Computed values

- In3AlGa2N6 in Cm: PBEsol+D3 conduction-band effective mass 0.08 m₀
- zinc-blende CdS in F-43m: PBEsol conduction-band effective mass 0.11 m₀ [measured: CdS (wurtzite, P63mc): electron mass = 0.208 m_e]
- Mg3ZnCd2Te6 in P31m: PBEsol conduction-band effective mass 0.11 m₀
- Tl2O in R-3m, #166, 2D slab, 1L: r2SCAN+rVV10 conduction-band effective mass 0.13 m₀
- 2H-WTe2 in P63/mmc, sheet, 3 layers: LDA conduction-band effective mass 0.45 m₀
- Ca2CrWO8 in I-4m2, #119: PBEsol+U conduction-band effective mass 2.08 m₀
- Zn5S4Te in I-4m2, #119: LDA conduction-band effective mass 0.13 m₀
- α-HfNCl: GLLB-SC (remark: doubtful) conduction-band effective mass 0.69 m₀